Within vdW-DF2, SrPdIrAl5 (space group Imm2) is found to have an average DOS within approximately ±0.2 eV of the Fermi level of 0.400 states/eV per atom.
Within r2SCAN, HfTiP (space group P-62m) (+0.5% uniaxial strain along [11-20]) is found to have an average DOS within approximately ±0.2 eV of the Fermi level of 0.856 states/eV per atom, a ΔE vs. the undeformed cell of 0.301 meV per atom and a uniaxial stress σ (positive in tension) of 1.195 GPa.